monoclinic Se₄SnTa (P2/m, No. 10), with the lattice vectors of TaPtSe₄ | PBE+D3(BJ) | density of states within about 0.2 eV of the Fermi level 0.387 states/eV per atom
As₂Br₂TaV, two-dimensional crystal, in-plane εxx = εyy = +1% | LDA | net magnetic moment 0.00 μB per atom
FeCoB2 (Pmc21), +0.8% uniaxial strain along [001] | PBE | density of states within about 0.2 eV of the Fermi level 0.545 states/eV per atom | spin polarisation near the Fermi level -60.07 % | largest spin moment on one atom 1.158 μB | energy relative to the unstrained cell 0.340 meV/atom | uniaxial stress, positive in tension 1.878 GPa
Ba4PbHf5O15 (P4/mmm) | MACE-MPA-0 (machine-learned potential) | volume 14.8 Å³ per atom
monoclinic Ag₂FO₃V (C2/c, No. 15) | PBE+U | net magnetic moment 0.00 μB per atom
monoclinic Cu₂GaInO₄ (C2/m, No. 12), +2% axial strain along [001] at fixed cross-section | r2SCAN | energy relative to the unstrained cell 3.402 meV/atom | uniaxial stress, positive in tension 4.361 GPa
trigonal Al₃As₈Ga₅ (P3m1, No. 156), P3m1-type order, 12% pairs of dissimilar atoms | PET-MAD-S 1.6 (machine-learned potential) | volume 22.9 Å³ per atom
rhombohedral AlO₃Sc (R3c, No. 161), (0001)-plane biaxial strain: -1.5% | PBEsol | energy relative to the unstrained cell 7.077 meV/atom | mean in-plane stress, positive in tension -7.551 GPa